Simulation summary

Within r²SCAN, the point defect S_Si in zinc blende SiGe (an ordered alloy, charge +1, Td symmetry) (remark: the cell may be too small) is found to have a mean S–Ge distance over 4 neighbors of the defect S atom in a 64-site cell with one k-point of 2.518 Å and a net μ_spin of 1 μ_B.